First-principles data

At the harmonic transition-state theory on optB88-vdW//rev-vdW-DF2 level, the reaction Co(acac)2* → Co(acac)* + acac* on Si-terminated CoSi2(111) (acac: acetylacetonate) (remark: the same calculation in rev-vdW-DF2 missed its lab check on barriers; DFT didn't follow the whole path) shows a log10 of the forward rate constant in s⁻¹ (200 °C) of 7.5, a log10 of the forward rate constant in s⁻¹ (300 °C) of 8.7, a log10 of the forward rate constant in s⁻¹ (400 °C) of 9.5, a log10 of the backward rate constant in s⁻¹ (300 °C, per site at unit coverages) of -0.5 and a log10 of the reaction probability per collision from the gas (300 °C) of 0.0.

At the harmonic transition-state theory on rev-vdW-DF2 level, the reaction C2* → 2 C* on Si-terminated tetragonal WSi2(112) (remark: this method missed its lab check on barriers; the surface itself rearranges) shows a log10 of the forward rate constant in s⁻¹ (200 °C) of -5.3, a log10 of the forward rate constant in s⁻¹ (300 °C) of -2.0, a log10 of the forward rate constant in s⁻¹ (400 °C) of 0.2 and a log10 of the backward rate constant in s⁻¹ (300 °C, per site at unit coverages) of 0.3.